Relaxed structures from a DFT study of SiCl4 adsorbed on Ni-terminated δ-Ni2Si(100) (axes b < a < c) precovered with 13.4 Si per nm²

They can include metastable forms and reference structures, such as a clean host or a free molecule. Learned potentials proposed many of the starting structures, and made any amorphous part.

A slab (Cl4Ni48Si39), relaxed in rev-vdW-DF2 with the first 32 atoms held:
91
Lattice="10.2355 0 0 -0.551 10.2207 0 0 0 27.5" pbc="T T F"
Ni 0.311 1.679 6
Ni 7.85 4.234 6
Ni 5.154 6.789 6
Ni 2.457 9.344 6
Ni 4.737 0.949 6.646
Ni 2.041 3.504 6.646
Ni 9.58 6.059 6.646
Ni 6.883 8.614 6.646
Si 9.008 0.055 6.872
Si 6.311 2.61 6.872
Si 3.615 5.165 6.872
Si 0.918 7.72 6.872
Si 2.542 1.332 7.232
Si -0.155 3.887 7.232
Si 7.384 6.443 7.232
Si 4.687 8.998 7.232
Ni 8.507 2.226 7.459
Ni 5.81 4.782 7.459
Ni 3.114 7.337 7.459
Ni 0.417 9.892 7.459
Ni 6.777 0.401 8.104
Ni 4.081 2.956 8.104
Ni 1.384 5.511 8.104
Ni 8.923 8.067 8.104
Ni 0.762 2.154 8.508
Ni 8.3 4.709 8.508
Ni 5.604 7.264 8.508
Ni 2.907 9.819 8.508
Ni 9.268 0.329 9.154
Ni 6.571 2.884 9.154
Ni 3.874 5.439 9.154
Ni 1.178 7.994 9.154
Si 5 1.223 9.298
Si 2.301 3.781 9.298
Si 9.842 6.334 9.297
Si 7.143 8.892 9.299
Si 8.764 2.499 9.737
Si 6.078 5.064 9.685
Si 3.373 7.608 9.737
Si 0.684 10.174 9.685
Ni 2.81 1.615 9.906
Ni 0.101 4.157 9.921
Ni 7.651 6.725 9.909
Ni 4.943 9.267 9.922
Ni 7.235 0.885 10.603
Ni 1.843 5.993 10.602
Ni 4.578 3.482 10.659
Ni 9.418 8.591 10.658
Ni 0.278 1.577 11.088
Ni 7.748 4.196 11.095
Ni 5.122 6.684 11.097
Ni 2.359 9.307 11.088
Ni 4.694 0.937 11.566
Ni 2.03 3.459 11.565
Ni 9.539 6.047 11.565
Ni 6.872 8.573 11.568
Si 6.241 2.553 12.009
Si 3.562 5.091 12.009
Si 0.85 7.664 12.002
Si 8.403 10.203 12.006
Si 2.472 1.26 12.127
Si 7.319 6.374 12.133
Si -0.184 3.856 12.171
Si 4.659 8.969 12.174
Ni 8.507 2.223 12.46
Ni 3.111 7.337 12.456
Ni 0.391 9.863 12.737
Ni 5.787 4.754 12.752
Ni 6.726 0.354 13.046
Ni 1.34 5.456 13.045
Ni 3.932 2.799 13.227
Ni 8.777 7.916 13.229
Si 0.093 1.51 13.933
Si 7.707 4.01 13.917
Si 4.939 6.631 13.923
Si 2.3 9.115 13.932
Si 4.567 0.711 14.06
Si 1.814 3.322 14.062
Si 9.424 5.826 14.052
Si 6.66 8.443 14.066
Si 8.017 1.718 14.701
Si 2.627 6.812 14.69
Si 5.11 4.059 14.855
Si -0.262 9.175 14.854
Si 6.462 0.08 15.466
Si 1.073 5.179 15.471
Cl 7.563 6.205 17.071
Cl 4.587 7.463 17.88
Si 6.507 7.2 18.51
Cl 7.383 9.005 18.845
Cl 6.513 6.101 20.221

A slab (Cl4Ni48Si39), relaxed in rev-vdW-DF2 with the first 32 atoms held:
91
Lattice="10.2355 0 0 -0.551 10.2207 0 0 0 27.5" pbc="T T F"
Ni 0.311 1.679 6
Ni 7.85 4.234 6
Ni 5.154 6.789 6
Ni 2.457 9.344 6
Ni 4.737 0.949 6.646
Ni 2.041 3.504 6.646
Ni 9.58 6.059 6.646
Ni 6.883 8.614 6.646
Si 9.008 0.055 6.872
Si 6.311 2.61 6.872
Si 3.615 5.165 6.872
Si 0.918 7.72 6.872
Si 2.542 1.332 7.232
Si -0.155 3.887 7.232
Si 7.384 6.443 7.232
Si 4.687 8.998 7.232
Ni 8.507 2.226 7.459
Ni 5.81 4.782 7.459
Ni 3.114 7.337 7.459
Ni 0.417 9.892 7.459
Ni 6.777 0.401 8.104
Ni 4.081 2.956 8.104
Ni 1.384 5.511 8.104
Ni 8.923 8.067 8.104
Ni 0.762 2.154 8.508
Ni 8.3 4.709 8.508
Ni 5.604 7.264 8.508
Ni 2.907 9.819 8.508
Ni 9.268 0.329 9.154
Ni 6.571 2.884 9.154
Ni 3.874 5.439 9.154
Ni 1.178 7.994 9.154
Si 5 1.224 9.299
Si 2.301 3.781 9.299
Si 9.842 6.334 9.299
Si 7.143 8.892 9.299
Si 8.765 2.499 9.736
Si 6.077 5.063 9.687
Si 3.372 7.609 9.736
Si 0.684 10.174 9.688
Ni 2.81 1.615 9.907
Ni 0.101 4.157 9.922
Ni 7.651 6.724 9.906
Ni 4.943 9.268 9.922
Ni 7.236 0.885 10.604
Ni 1.843 5.995 10.604
Ni 4.577 3.48 10.66
Ni 9.418 8.589 10.656
Ni 0.278 1.581 11.089
Ni 7.751 4.194 11.089
Ni 5.119 6.688 11.089
Ni 2.361 9.306 11.089
Ni 4.697 0.937 11.568
Ni 2.031 3.463 11.568
Ni 9.536 6.046 11.567
Ni 6.872 8.57 11.567
Si 6.243 2.552 12.009
Si 3.561 5.094 12.009
Si 0.849 7.663 12.005
Si 8.404 10.204 12.005
Si 2.478 1.265 12.13
Si 7.314 6.369 12.127
Si -0.185 3.857 12.172
Si 4.659 8.966 12.172
Ni 8.505 2.224 12.463
Ni 3.112 7.334 12.463
Ni 5.783 4.753 12.733
Ni 0.394 9.867 12.726
Ni 6.731 0.346 13.049
Ni 1.331 5.463 13.049
Ni 3.934 2.802 13.235
Ni 8.773 7.908 13.225
Si 0.095 1.513 13.928
Si 7.693 4.005 13.935
Si 4.933 6.62 13.935
Si 2.303 9.119 13.928
Si 4.574 0.709 14.059
Si 1.81 3.328 14.058
Si 9.41 5.822 14.064
Si 6.655 8.432 14.064
Si 8.02 1.705 14.702
Si 2.619 6.823 14.702
Si -0.264 9.173 14.831
Si 5.138 4.072 14.852
Si 6.462 0.067 15.473
Si 1.067 5.179 15.473
Cl 2.575 1.376 17.047
Cl 9.818 0.626 18.301
Cl 1.466 8.556 18.29
Si 1.585 0.315 18.489
Cl 2.202 0.963 20.316

A slab (Cl4Ni48Si39), relaxed in rev-vdW-DF2 with the first 32 atoms held:
91
Lattice="10.2355 0 0 -0.551 10.2207 0 0 0 27.5" pbc="T T F"
Ni 0.311 1.679 6
Ni 7.85 4.234 6
Ni 5.154 6.789 6
Ni 2.457 9.344 6
Ni 4.737 0.949 6.646
Ni 2.041 3.504 6.646
Ni 9.58 6.059 6.646
Ni 6.883 8.614 6.646
Si 9.008 0.055 6.872
Si 6.311 2.61 6.872
Si 3.615 5.165 6.872
Si 0.918 7.72 6.872
Si 2.542 1.332 7.232
Si -0.155 3.887 7.232
Si 7.384 6.443 7.232
Si 4.687 8.998 7.232
Ni 8.507 2.226 7.459
Ni 5.81 4.782 7.459
Ni 3.114 7.337 7.459
Ni 0.417 9.892 7.459
Ni 6.777 0.401 8.104
Ni 4.081 2.956 8.104
Ni 1.384 5.511 8.104
Ni 8.923 8.067 8.104
Ni 0.762 2.154 8.508
Ni 8.3 4.709 8.508
Ni 5.604 7.264 8.508
Ni 2.907 9.819 8.508
Ni 9.268 0.329 9.154
Ni 6.571 2.884 9.154
Ni 3.874 5.439 9.154
Ni 1.178 7.994 9.154
Si 5 1.223 9.299
Si 2.301 3.781 9.297
Si 9.842 6.334 9.298
Si 7.143 8.892 9.298
Si 8.765 2.498 9.737
Si 6.077 5.063 9.685
Si 3.371 7.61 9.737
Si 0.684 10.174 9.685
Ni 2.809 1.614 9.909
Ni 0.101 4.157 9.921
Ni 7.652 6.725 9.906
Ni 4.943 9.268 9.922
Ni 7.236 0.884 10.603
Ni 1.84 5.995 10.601
Ni 4.577 3.479 10.658
Ni 9.421 8.592 10.659
Ni 0.279 1.575 11.095
Ni 7.75 4.195 11.088
Ni 5.122 6.688 11.088
Ni 2.354 9.307 11.097
Ni 4.696 0.935 11.567
Ni 2.031 3.463 11.565
Ni 9.535 6.045 11.565
Ni 6.873 8.57 11.566
Si 6.242 2.552 12.007
Si 3.562 5.094 12.002
Si 0.846 7.663 12.009
Si 8.403 10.202 12.009
Si 2.476 1.263 12.133
Si 7.315 6.369 12.127
Si -0.185 3.856 12.171
Si 4.66 8.968 12.174
Ni 8.503 2.226 12.46
Ni 3.113 7.333 12.455
Ni 5.783 4.753 12.737
Ni 0.391 9.866 12.751
Ni 6.732 0.348 13.046
Ni 1.331 5.463 13.045
Ni 3.937 2.802 13.229
Ni 8.774 7.909 13.227
Si 0.095 1.523 13.917
Si 7.694 4.006 13.932
Si 4.932 6.62 13.932
Si 2.31 9.121 13.922
Si 4.578 0.717 14.066
Si 1.816 3.335 14.052
Si 9.41 5.822 14.062
Si 6.655 8.432 14.061
Si 8.025 1.71 14.701
Si 2.615 6.822 14.688
Si 5.13 4.065 14.854
Si -0.267 9.153 14.855
Si 6.473 0.069 15.466
Si 1.069 5.182 15.471
Cl 2.326 1.471 17.066
Cl 3.155 8.768 17.87
Si 3.338 0.445 18.514
Cl 5.092 1.4 18.898
Cl 2.203 0.38 20.2

A slab (Cl4Ni48Si39), relaxed in rev-vdW-DF2 with the first 32 atoms held:
91
Lattice="10.2355 0 0 -0.551 10.2207 0 0 0 27.5" pbc="T T F"
Ni 0.311 1.679 6
Ni 7.85 4.234 6
Ni 5.154 6.789 6
Ni 2.457 9.344 6
Ni 4.737 0.949 6.646
Ni 2.041 3.504 6.646
Ni 9.58 6.059 6.646
Ni 6.883 8.614 6.646
Si 9.008 0.055 6.872
Si 6.311 2.61 6.872
Si 3.615 5.165 6.872
Si 0.918 7.72 6.872
Si 2.542 1.332 7.232
Si -0.155 3.887 7.232
Si 7.384 6.443 7.232
Si 4.687 8.998 7.232
Ni 8.507 2.226 7.459
Ni 5.81 4.782 7.459
Ni 3.114 7.337 7.459
Ni 0.417 9.892 7.459
Ni 6.777 0.401 8.104
Ni 4.081 2.956 8.104
Ni 1.384 5.511 8.104
Ni 8.923 8.067 8.104
Ni 0.762 2.154 8.508
Ni 8.3 4.709 8.508
Ni 5.604 7.264 8.508
Ni 2.907 9.819 8.508
Ni 9.268 0.329 9.154
Ni 6.571 2.884 9.154
Ni 3.874 5.439 9.154
Ni 1.178 7.994 9.154
Si 5 1.223 9.299
Si 2.301 3.781 9.299
Si 9.842 6.334 9.299
Si 7.143 8.892 9.299
Si 8.765 2.499 9.736
Si 6.077 5.063 9.687
Si 3.372 7.609 9.736
Si 0.684 10.174 9.688
Ni 2.81 1.615 9.907
Ni 0.101 4.157 9.922
Ni 7.651 6.724 9.906
Ni 4.943 9.268 9.922
Ni 7.236 0.885 10.604
Ni 1.843 5.995 10.604
Ni 4.577 3.48 10.66
Ni 9.418 8.589 10.656
Ni 0.279 1.582 11.089
Ni 7.752 4.194 11.089
Ni 5.119 6.689 11.089
Ni 2.362 9.306 11.089
Ni 4.698 0.937 11.568
Ni 2.031 3.463 11.568
Ni 9.536 6.046 11.567
Ni 6.873 8.57 11.567
Si 6.244 2.552 12.009
Si 3.561 5.094 12.009
Si 0.85 7.664 12.005
Si 8.404 10.204 12.005
Si 2.478 1.265 12.13
Si 7.315 6.37 12.128
Si -0.185 3.857 12.172
Si 4.659 8.966 12.172
Ni 8.505 2.224 12.463
Ni 3.112 7.335 12.463
Ni 5.783 4.753 12.733
Ni 0.394 9.868 12.725
Ni 6.732 0.346 13.049
Ni 1.332 5.463 13.049
Ni 3.935 2.802 13.235
Ni 8.774 7.909 13.226
Si 0.095 1.512 13.929
Si 7.693 4.005 13.935
Si 4.934 6.62 13.935
Si 2.303 9.119 13.929
Si 4.574 0.709 14.058
Si 1.81 3.328 14.058
Si 9.41 5.822 14.064
Si 6.656 8.432 14.064
Si 8.02 1.706 14.702
Si 2.62 6.823 14.702
Si -0.262 9.175 14.832
Si 5.138 4.072 14.852
Si 6.462 0.067 15.473
Si 1.068 5.179 15.473
Cl 2.61 1.406 17.045
Cl 9.856 0.658 18.308
Cl 1.505 8.589 18.291
Si 1.624 0.347 18.491
Cl 2.247 0.997 20.316

A slab (Cl4Ni48Si39), relaxed in rev-vdW-DF2 with the first 32 atoms held:
91
Lattice="10.2355 0 0 -0.551 10.2207 0 0 0 27.5" pbc="T T F"
Ni 0.311 1.679 6
Ni 7.85 4.234 6
Ni 5.154 6.789 6
Ni 2.457 9.344 6
Ni 4.737 0.949 6.646
Ni 2.041 3.504 6.646
Ni 9.58 6.059 6.646
Ni 6.883 8.614 6.646
Si 9.008 0.055 6.872
Si 6.311 2.61 6.872
Si 3.615 5.165 6.872
Si 0.918 7.72 6.872
Si 2.542 1.332 7.232
Si -0.155 3.887 7.232
Si 7.384 6.443 7.232
Si 4.687 8.998 7.232
Ni 8.507 2.226 7.459
Ni 5.81 4.782 7.459
Ni 3.114 7.337 7.459
Ni 0.417 9.892 7.459
Ni 6.777 0.401 8.104
Ni 4.081 2.956 8.104
Ni 1.384 5.511 8.104
Ni 8.923 8.067 8.104
Ni 0.762 2.154 8.508
Ni 8.3 4.709 8.508
Ni 5.604 7.264 8.508
Ni 2.907 9.819 8.508
Ni 9.268 0.329 9.154
Ni 6.571 2.884 9.154
Ni 3.874 5.439 9.154
Ni 1.178 7.994 9.154
Si 5 1.224 9.302
Si 2.301 3.781 9.302
Si 9.843 6.333 9.299
Si 7.142 8.892 9.299
Si 8.767 2.497 9.736
Si 6.077 5.063 9.688
Si 3.37 7.611 9.736
Si 0.684 10.174 9.687
Ni 2.809 1.614 9.91
Ni 0.102 4.156 9.923
Ni 7.653 6.726 9.902
Ni 4.942 9.269 9.923
Ni 7.237 0.883 10.604
Ni 1.841 5.996 10.604
Ni 4.575 3.478 10.656
Ni 9.42 8.591 10.659
Ni 0.281 1.578 11.096
Ni 7.761 4.197 11.08
Ni 5.122 6.698 11.08
Ni 2.358 9.308 11.095
Ni 4.698 0.939 11.573
Ni 2.033 3.464 11.573
Ni 9.539 6.047 11.566
Ni 6.873 8.573 11.566
Si 6.247 2.555 11.999
Si 3.564 5.098 11.999
Si 0.85 7.664 12.01
Si 8.404 10.204 12.011
Si 2.48 1.267 12.136
Si 7.319 6.373 12.122
Si -0.18 3.859 12.175
Si 4.66 8.971 12.176
Ni 8.504 2.23 12.458
Ni 3.117 7.334 12.458
Ni 5.788 4.758 12.706
Ni 0.394 9.867 12.742
Ni 6.734 0.35 13.052
Ni 1.335 5.465 13.052
Ni 3.942 2.809 13.238
Ni 8.773 7.908 13.224
Si 0.1 1.523 13.916
Si 7.691 4.006 13.934
Si 4.936 6.618 13.933
Si 2.311 9.123 13.919
Si 4.577 0.72 14.07
Si 1.823 3.333 14.072
Si 9.409 5.821 14.062
Si 6.655 8.432 14.063
Si 8.028 1.705 14.698
Si 2.619 6.828 14.697
Si 5.162 4.098 14.832
Si -0.28 9.162 14.844
Si 6.47 0.068 15.475
Si 1.066 5.189 15.475
Cl 0.56 1.657 17.719
Cl 3.752 2.563 17.734
Cl 2.403 9.561 17.731
Si 2.417 1.184 18.416
Cl 2.401 1.178 20.451
